Calculated properties

crystal  symmetry  case  theory  remark  formation energy [eV]
trigonal NaLi2AcP2  P-3m1, #164  point defect H_{i}×, 54-atom cell, chemical potentials of the pure elements  r2SCAN+rVV10  -  0.97
monoclinic In5AlP5As  Pm, #6  point defect V_{In}× (site 1 of 5), 24-atom cell, chemical potentials of the pure elements  rev-vdW-DF2  doubtful: it includes the strain energy of another functional's geometry  2.73
orthorhombic Mg14AlSn  Amm2, #38  point defect Al_{Mg}× (site 2 of 7), 32-atom cell, chemical potentials of the pure elements  PBEsol  doubtful: the k-mesh, or the interpolation on it, may be too coarse  0.17
rhombohedral LaRhCuZn  R3m, #160  point defect Rh_{La}×, 32-atom cell, chemical potentials of the pure elements  TM  doubtful: it includes the strain energy of another functional's geometry  3.68